monoclinic CaI₃(SCN) (space group P2₁) by r²SCAN+rVV10 => minimum optical phonon frequency at q = 0 -30 1/cm, highest phonon frequency at Γ with the non-analytical term correction 2176 1/cm
hexagonal ScCo₃B₂ (space group P6/mmm) by DFT (r2SCAN) => net spin moment 0.00 μB/atom
Ti2Ta2O (space group C2/m) by DFT (r2SCAN) => E_f -1.13 eV/atom
monoclinic LiGaBr₄ (space group P2₁/c) by r²SCAN+rVV10 => maximum eigenvalue of the hole effective-mass tensor 10.22 mₑ, VB1–VB2 splitting at the VBM 0.08 eV, minimum energy separation to the next conduction band for states near the CBM 0.21 eV, smallest energy separation to the next band among states near the valence band maximum 0.00 eV, absolute CBM offset between spin channels 0.00 eV, energy separation between the VBM and the opposite-spin valence band edge 0.00 eV
trigonal Tl₃VO₄ (space group P3̄) by r²SCAN+rVV10, averaged at 300 K => average hole effective mass 1.08 mₑ
monoclinic LaVO₄ (space group P2₁/c) by G₀W₀@r²SCAN => offset of the lowest direct bandgap above the fundamental bandgap in one-shot GW before excitonic corrections 0.13 eV
orthorhombic GaSbO₄ (space group Cmmm) by an independent-particle absorption spectrum (r²SCAN+rVV10, shifted to HSE06's gap) => optical birefringence at 589 nm 0.088, RI at 589 nm 1.97, calculated optical absorption edge minus bandgap 0.74 eV
monoclinic CsAgCdSe₂ (space group P2₁/c), temperature: 300 by r²SCAN+rVV10 => κL along the highest-κ direction at 300 K (r2SCAN, BTE) 0.62 W/(m K), direction-averaged phonon thermal conductivity of the isotopically pure crystal at 300 K from the Boltzmann transport equation with r2SCAN 0.57 W/(m K), four-phonon contribution to the total scattering rate of heat-carrying phonons at 300 K (BTE, r2SCAN) 15 %, phonon mean free path at 50% cumulative lattice thermal conductivity at 300 K (BTE, r2SCAN) 24.8 nm, phononic thermal conductivity κph parallel to the crystallographic a axis at 300 K from the BTE at the r2SCAN level 0.61 W/(m K), b-axis κl at T = 300 K obtained by solving the BTE with the r²SCAN functional 0.57 W/(m K)